Computed values

We ran PBE+D3(BJ) on TaPtTe4 (P2/m, #10) and found that its density of states within about 0.2 eV of the Fermi level is 0.596 states/eV per atom. When TiWGe2Si2 (C2, #5) is calculated with LAK, the density of states within about 0.2 eV of the Fermi level is 0.332 states/eV per atom. We ran PBE+D3(BJ) on Ti2VS2Se4 (P3m1, #156) (+1.5% uniaxial strain along [1-100], other dimensions held) and found that its density of states within about 0.2 eV of the Fermi level is 0.355 states/eV per atom, its spin polarisation near the Fermi level is 26.37 %, its largest spin moment on one atom is 1.053 μB, its energy relative to the unstrained cell is 1.341 meV/atom and its uniaxial stress, positive in tension is 1.758 GPa. When 1T'-tantalum ditelluride (-1.5% biaxial strain in the (001) plane) is calculated with LDA+SOC, the density of states within about 0.2 eV of the Fermi level is 0.381 states/eV per atom. We ran WC on Hf2VWSi4 (Pmmm) and found that its density of states within about 0.2 eV of the Fermi level is 0.713 states/eV per atom. When GaB4As5 (R3m, #160) is calculated with GFN1-xTB (tight binding), the density of states within about 0.2 eV of the Fermi level is 0.077 states/eV per atom. When TaMnNiAl (F-43m, #216) (on the lattice of TaMnIrAl) is calculated with DFT-PBE, the density of states within about 0.2 eV of the Fermi level is 0.797 states/eV per atom, the mean Fermi velocity is 2.825 10⁵ m/s and the largest spin moment on one atom is 0.001 μB. When barium iron niobate (Ba2FeNbO6) (P4/mmm, #123) (-2% biaxial strain in the (110) plane) is calculated with AM05 (remark: not the ground state), the density of states within about 0.2 eV of the Fermi level is 0.267 states/eV per atom, the spin polarisation near the Fermi level is -34.44 %, the largest spin moment on one atom is 3.171 μB, the energy relative to the unstrained cell is 8.771 meV/atom and the mean in-plane stress, positive in tension is -5.455 GPa. We ran DFT-PBEsol on MgLaNi2S6 (Fm-3m) and found that its density of states within about 0.2 eV of the Fermi level is 0.653 states/eV per atom. We ran DFT (LDA) on Fe3Ni5 (Pmm2, #25) (+1% biaxial strain in the (001) plane) and found that its density of states within about 0.2 eV of the Fermi level is 1.061 states/eV per atom, its spin polarisation near the Fermi level is -65.14 % and its largest spin moment on one atom is 2.606 μB. When Mo4O5 (I4/m, #87) (on the lattice of Ti4O5) is calculated with DFT (LDA), the density of states within about 0.2 eV of the Fermi level is 0.433 states/eV per atom. When Ga2NAs (R3m, #160) is calculated with DFT-PBEsol, the density of states within about 0.2 eV of the Fermi level is 0.181 states/eV per atom and the mean Fermi velocity is 4.781 10⁵ m/s. When InHgO (P4/mmm, #123) is calculated with DFT-PBE, the density of states within about 0.2 eV of the Fermi level is 0.401 states/eV per atom. We ran DFT-PBEsol on PbTiO2Te (I4mm) (at 10 GPa) and found that its density of states within about 0.2 eV of the Fermi level is 0.275 states/eV per atom. We ran DFT (r2SCAN) on WTiO4 (Cmmm, #65) (+3% uniaxial strain along [010], other dimensions held) and found that its density of states within about 0.2 eV of the Fermi level is 0.584 states/eV per atom. We ran optB88-vdW on NbWS2Se2 (P-6m2, #187) and found that its density of states within about 0.2 eV of the Fermi level is 0.463 states/eV per atom. We ran DFT (r2SCAN) on Ti2MoRu3Si3 (Amm2, #38) and found that its density of states within about 0.2 eV of the Fermi level is 0.699 states/eV per atom. We ran DFT-PBE on HfZrNbN3 (P3m1, #156) and found that its density of states within about 0.2 eV of the Fermi level is 0.365 states/eV per atom. We ran DFT-PBEsol on marcasite iron ditelluride (Pnnm, #58) (-1% uniaxial strain along [010]) and found that its density of states within about 0.2 eV of the Fermi level is 0.110 states/eV per atom, its energy relative to the unstrained cell is 1.642 meV/atom and its uniaxial stress, positive in tension is -2.498 GPa. We ran DFT-PBEsol on Pt5NiSi3 (Amm2, #38) and found that its density of states within about 0.2 eV of the Fermi level is 0.219 states/eV per atom. When Pd3Bi2AlCl2 (I-4m2, #119) is calculated with DFT (LDA), the density of states within about 0.2 eV of the Fermi level is 0.308 states/eV per atom. We ran DFT (r2SCAN) on ordered RuGe0.2Si0.8 (R-3m, #166) and found that its density of states within about 0.2 eV of the Fermi level is 0.140 states/eV per atom. We ran DFT (LDA) on Cr2SeTe (Pmn21) (+1.6% uniaxial strain along [100]) and found that its density of states within about 0.2 eV of the Fermi level is 0.694 states/eV per atom and its largest spin moment on one atom is 3.668 μB. When Co2PdFe (P21/m, #11) (-2.25% biaxial strain in the (001) plane) is calculated with DFT (r2SCAN), the density of states within about 0.2 eV of the Fermi level is 0.816 states/eV per atom, the spin polarisation near the Fermi level is -69.36 % and the largest spin moment on one atom is 2.899 μB.